Computed values

Formula & Space group & System & Functional & Strain perpendicular to the (100) plane [%] \\
\hline
Hf2STe3 & C2/m & +2% biaxial strain in the (100) plane & r²SCAN+D3(BJ) & -1.242 \\